Calculated properties

## Sn4Pt [P3121, trigonal]
r2SCAN results
G: 30 GPa
elastic modulus: 80 GPa

## Pd5B2 [C2/c, monoclinic]
r2SCAN results
G: 55 GPa
elastic modulus: 151 GPa

## LuGe [Cmcm, orthorhombic]
r2SCAN results
G: 61 GPa
elastic modulus: 149 GPa

## Na2Ti2SbO15P3 [P-1, triclinic]
r2SCAN results
G: 55 GPa
elastic modulus: 139 GPa

## Al2Ni2NaGe2SbO12 [P-1, triclinic]
r2SCAN+U results
G: 37 GPa
elastic modulus: 95 GPa

## IrGe4 [P3121, trigonal]
r2SCAN results
G: 69 GPa
elastic modulus: 174 GPa

## Na7O3(OH) [R3m]
r2SCAN+rVV10 results
G: 23 GPa
elastic modulus: 59 GPa

## FeSbO4 [I41md, tetragonal]
r2SCAN+U results
G: 103 GPa
elastic modulus: 265 GPa

## Bi3Pr2Ba2 [R-3m, rhombohedral]
r2SCAN+rVV10 results
G: 12 GPa
elastic modulus: 30 GPa

## In3Ta9N4 [P63/mcm, hexagonal]
r2SCAN results
G: 108 GPa
elastic modulus: 276 GPa

## GaY3N [Pm-3m, cubic]
r2SCAN+rVV10 results
G: 73 GPa
elastic modulus: 175 GPa

## V2CN [P63/mmc]
r2SCAN results
G: 226 GPa
elastic modulus: 547 GPa

## ThSiC2 [I-42d, tetragonal]
r2SCAN results
G: 81 GPa
elastic modulus: 209 GPa

## NaInO2 [R-3m]
r2SCAN+rVV10 results
G: 66 GPa
elastic modulus: 165 GPa

## Ga8Pd3Tb3 [Imm2, orthorhombic]
r2SCAN results
G: 40 GPa
elastic modulus: 107 GPa

## CoBaSi3O9 [P-6c2, hexagonal]
r2SCAN results
G: 65 GPa
elastic modulus: 168 GPa

## W3Sb2O12 [R32, rhombohedral]
r2SCAN+U+rVV10 results
G: 34 GPa
elastic modulus: 84 GPa

## Mg2Ca3As3 [P63/mcm, hexagonal]
r2SCAN+rVV10 results
G: 28 GPa
elastic modulus: 72 GPa

## Be2PtNi [Fm-3m, cubic]
r2SCAN results
G: 69 GPa
elastic modulus: 187 GPa

## TaY5N6 [C2/m, monoclinic]
PBEsol results
G: 143 GPa
elastic modulus: 346 GPa

## Ti3B4 [Immm]
r2SCAN results
G: 226 GPa
elastic modulus: 513 GPa

## ZnTi2N [Cmcm, orthorhombic]
r2SCAN results
G: 111 GPa
elastic modulus: 273 GPa

## Cu8Sm3KSi8 [P4/mmm, tetragonal]
r2SCAN results
G: 66 GPa
elastic modulus: 163 GPa

## MgMo3B8 [Fmmm]
r2SCAN results
G: 193 GPa
elastic modulus: 471 GPa

## W11Cu21Se4S40 [P1, triclinic]
r2SCAN results
G: 15 GPa
elastic modulus: 36 GPa

## Al6LiSb6Br [Pmn21, orthorhombic]
r2SCAN+rVV10 results
G: 21 GPa
elastic modulus: 54 GPa

## Y2GeWO8 [I-4m2, tetragonal]
r2SCAN results
G: 52 GPa
elastic modulus: 138 GPa

## La3Tl [Pm-3m]
r2SCAN results
G: 22 GPa
elastic modulus: 55 GPa

## YPd5Ag4 [Cmmm]
r2SCAN results
G: 44 GPa
elastic modulus: 120 GPa

## AsO2 [Pna21, orthorhombic]
r2SCAN+rVV10 results
G: 102 GPa
elastic modulus: 248 GPa

## Cu4CaSr [Imm2, orthorhombic]
r2SCAN results
G: 26 GPa
elastic modulus: 67 GPa

## Sc3CNCl2 [R3m, rhombohedral]
r2SCAN+rVV10 results
G: 37 GPa
elastic modulus: 94 GPa